Simulation summary

With r2SCAN, we obtain for BaInSn (P6̄m2) a CIELAB lightness L* of 73, a CIELAB a* of 2, a b* coordinate in CIELAB colour space of 7 and a C* value in CIELAB color space of 7.
With r2SCAN, we obtain for La₂Pt₄GeSi₃ (P4̄m2) a CIELAB lightness L* of 72, a CIELAB a* of 8, a b* coordinate in CIELAB colour space of 3 and a C* value in CIELAB color space of 9.